Simulation summary

With r²SCAN, we obtain for an O atom (bonded to 2 Ga and 1 Zn at 1.82 to 1.98 Å) (the lower in coupling of 2 such) in amorphous mixed oxide of indium, gallium and zinc in the atomic proportions 1:4:1 (undefected host, quenched structure no. 3) (remark: such values missed their lab check; a learned potential made the glass) a quadrupole coupling C_Q of ¹⁷O of 5.39 MHz and a field-gradient asymmetry η of 0.66.
With rev-vdW-DF2, we obtain for the band of the Sn-O stretch of O bonded to Mo and two Sn (3 modes per cell) at the reacting site after the step MoO2Cl2 → MoO2Cl* + Cl* on bare rutile SnO2(110) (1.3 nm² cell) (remark: not checked against measurements; the product may have lower forms; less sure, as it couples to atoms that were held) an infrared intensity (per cell, field normal to the surface) of 22 km/mol.
Calculations on a Pt_Ga center in zinc-blende GaP (F-43m) (charge -2, spin 1/2, about Cs symmetry, nucleus: P with 1 Pt at 2.32 Å and 3 Ga at 2.33 to 2.34 Å, 2.32 Å from the atom with the most spin) with PBEsol on HSE06 geometries (remark: the isotropic part lacks core polarization; in a test radical the isotropic part was over 25% off the all-electron value) yield an isotropic ³¹P hyperfine coupling a of 357 MHz and an axial ³¹P hyperfine coupling b (A∥ = a + 2b) of 53.4 MHz.
Calculations on an O atom (neighbours Ga at 1.86 Å (which has 4 O), Ga at 1.88 Å (4 O), Zn at 1.95 Å (4 O); 2.94 Å from the defect) at an O vacancy (charge +2; the missing O was bonded to 2 Ga and 1 Zn; nearest metals Ga at 2.3 Å, Ga at 2.5 Å, Ga at 2.6 Å, Zn at 3.1 Å and Ga at 3.4 Å) in amorphous Ga-Zn-O with Ga:Zn = 2:1 with r²SCAN (remark: not checked against measurements; a learned potential made the glass; without the cell's charged background, about 0.2 eV higher per unit of positive charge; with the core hole its sign may differ) yield an initial-state O 1s binding-energy shift (relative to its element's mean in the defect-free film) of -0.49 eV and an initial-state O 1s binding-energy shift (relative to the same atom without the defect) of -0.25 eV.
With DD-r²SCAN, we obtain for Zn on Ga's site next to interstitial F in wurtzite GaN (P63mc) (in its lowest form at each charge) (remark: the pair may not be bound; not checked against measurements) a relaxation volume (charge -2, Fermi level at the valence band top) of 10.8 Å³, a relaxation volume (charge -2, Fermi level at the conduction band bottom) of -1.3 Å³, a slope of the formation energy with tensile biaxial strain in the (001) plane (charge -2, Fermi level at the valence band top) of -168 meV/%, a slope of the formation energy with tensile strain under uniaxial stress along [100] (charge -2, Fermi level at the valence band top, minimum over orientations) of -64 meV/% and a slope of the formation energy with tensile strain under uniaxial stress along [100] (charge -2, Fermi level at the valence band top, maximum over orientations) of -53 meV/%.
Calculations on the water-solvated [Zr(C8H4O4)(OH)2(H2O)3] complex (capped octahedral, singlet, ligand bound by 2 carboxyl O; ligand, in any protonation state: phthalate) with ωB97M-V/SMD//B3LYP-D4 with no outer waters yield a lowest Wiberg bond order from Zr to the ligand's carboxyl O of 0.42, a highest Wiberg bond order from Zr to the ligand's carboxyl O of 0.49, a lowest Wiberg bond order from Zr to hydroxide of 0.85, a highest Wiberg bond order from Zr to hydroxide of 0.86, a lowest Wiberg bond order from Zr to water of 0.31 and a highest Wiberg bond order from Zr to water of 0.32.
Calculations on a Ga_As center in zinc-blende GaAs (F-43m) (net magnetization 3 μB (q = +1), 2 μB (q = 0)) with HISS (remark: the spin is unsure; such barriers missed their lab check, and real ones can be far lower) yield a Marcus capture barrier (electron capture at charge +1) of 1.20 eV, a classical capture barrier from the configuration-coordinate curves (hole capture at charge 0) of 0.00 eV and a Marcus capture barrier (hole capture at charge 0) of 0.00 eV.
With RPBE-D3//r²SCAN+rVV10, we obtain for AlMe2(OiPr) adsorbed on a free monolayer of WS2 (molecular adsorption, coverage 0.72 nm⁻²) (remark: not checked against measurements; counts from the monomer, though the vapour can be largely dimers) an adsorption energy (negative if bound) of -0.74 eV.
With harmonic transition-state theory on rev-vdW-DF2, we obtain for Mo(C6H6)* + O* → Mo* + cyclo[CH(O)CHCHCHCHCH]* on Mo(321) (remark: this method missed its lab check on barriers; the barrier may be far too high, as the path may not begin at the reactant's lowest pose; the path's real top is probably higher; only an estimate, as no saddle converged) a log10 of the backward rate constant in s⁻¹ (300 °C, per site at unit coverages) of 6.3.
With ωB97X-D3(BJ), we obtain for the transition state of the gas-phase ligand exchange NiCl2 + SiH2I2 → NiClI + SiH2ClI (triplet path) a Ni-Cl distance (breaking bond) of 2.35 Å, a Ni-Cl Mayer bond order (breaking bond) of 0.49, a Si-I distance (breaking bond) of 2.71 Å, a Si-I Mayer bond order (breaking bond) of 0.70, a Ni-I distance (forming bond) of 2.59 Å and a Ni-I Mayer bond order (forming bond) of 0.65.
Calculations on the reaction Si-N-H* + TaCl5 → Si-N-TaCl4* + HCl (next cycle's ligand exchange; following N-H* + SiCl4 → N-SiCl3* + HCl and then N-SiCl3* + NH3 → N-SiCl2(NH2)* + HCl and then N-SiCl2(NH2)* + NH3 → N-SiCl(NH2)2* + HCl and then N-SiCl(NH2)2* + NH3 → N-Si(NH2)3* + HCl; the grafted Si is bonded to one NH of the surface) on β-Si3N4(0001) with 6.0 NH2 and 6.0 NH per nm² (1.50 nm² cell) with transition-state theory on RPBE//r²SCAN+rVV10 (remark: r2SCAN+rVV10 missed its lab check on barriers; a higher saddle may lie on the way) yield a log10 of the rate of crossing the barrier in s⁻¹ (from the gas at 1 Torr, per free site, 400 °C) of -6.2, a log10 of the rate constant of crossing the barrier in s⁻¹ (from the adsorbed state, 100 °C) of -4.1, a log10 of the rate constant of crossing the barrier in s⁻¹ (from the adsorbed state, 200 °C) of -0.7, a log10 of the rate constant of crossing the barrier in s⁻¹ (from the adsorbed state, 300 °C) of 1.6 and a log10 of the rate constant of crossing the barrier in s⁻¹ (from the adsorbed state, 400 °C) of 3.2.
Calculations on the aqueous conversion of [MoO(HPO4)(H2O)4] (distorted octahedral, singlet, ligand bound by 1 phosphoryl O, protonated at phosphoryl O) to [Mo(HPO4)(OH)2(H2O)3] (octahedral, triplet, ligand bound by 1 phosphoryl O, protonated at phosphoryl O) (balanced by liquid water; ligand, in any protonation state: phosphate) with ωB97M-V/SMD//B3LYP-D4 with no outer waters (remark: not checked against measurements) yield a standard Gibbs energy change at 25 °C of 0.1 kJ/mol.